Simulation summary

1. CoNi3Se4 (space group P-43m, No. 215), (110) plane strained biaxially by -1.5%: LDA computed VBM–CBM gap 0.0 eV
2. Cl5Cs2In (space group P4/mmm, No. 123): r2SCAN formation enthalpy -1.9 eV/atom
3. Ba2CN2H2 (space group P-3m1, No. 164): PBEsol (remark: doubtful: two programs disagree under PBEsol) computed VBM–CBM gap 2.7 eV
4. AlGa2In2Sb5 (space group C2221, No. 20), under biaxial strain of +1% in the (001) plane, other dimensions fixed: r2SCAN average nearest-neighbour interatomic distance 2.724 Å, shortest Al nearest-neighbour distance 2.688 Å, longest Al–neighbour distance in the first coordination sphere 2.699 Å
5. VNi5 (space group Cmmm), +1.5% uniaxial strain along [001]: MEAM (force field) (remark: doubtful: it relaxed to a cell whose proportions differ from the given one's by over 8%) atomic volume 12 Å3/atom
6. NiP2W (space group P63/mmc, No. 194): r2SCAN lattice constant a 3.334 Å, c lattice constant 11.16 Å, mass density 9.414 g cm⁻³, average nearest-neighbour interatomic distance 2.340 Å
7. beta-tellurium(IV) oxide (space group Pbca, No. 61), (001) plane strained biaxially by -3%: MACE-MPA-0+D3(BJ) (machine-learned potential) strain energy 8.189 meV per atom, direction-averaged in-plane stress σip (positive for tension) -2.785 GPa
8. TaNbWMo (space group P-43m): rev-vdW-DF2 (remark: doubtful: it includes the strain energy of another functional's geometry) total energy with respect to the F-43m-ordered phase -1.954 meV per atom